We ran r²SCAN+rVV10 on AgHg4O4F (space group C2/c, #15) and found that its volume is 14.8 Å³ per atom.